Within r2SCAN+rVV10, perovskite CaTiO3 where K substitutes for 1 Ca and Nb substitutes for 1 Ti, per 8 formula units (P1, one SQS, σij = 0) (remark: not checked against measurements) is found to have an average distance from Nb to its bonded neighbors of 1.975 angstrom, a smallest nearest-neighbor distance around Nb of 1.942 angstrom, an effective CN of Nb atoms of 6, a largest niobium shift from the ideal position of 0.07 angstrom and a largest oxygen shift from the ideal position of 0.49 angstrom.